Compound & Space group & Case & Functional & Remark & Net spin moment of the cell [μB] & Largest spin moment on one atom [μB] \\
\hline
orthorhombic BrCl (bromine monochloride) & Cmcm & Vac$_{\mathrm{Cl}}^{0}$, supercell size: 32 atoms & DFT (LDA) & doubtful: the run may have ended in a false, metastable or unconverged electronic or spin state & 0.048 & 0.007 \\
β-KP$_{2}$BiSe$_{6}$ & - & Bi$_{\mathrm{Se}}^{0}$ (site 5 of 6), supercell size: 40 atoms & DFT (LDA) & - & 1 & 0.627 \\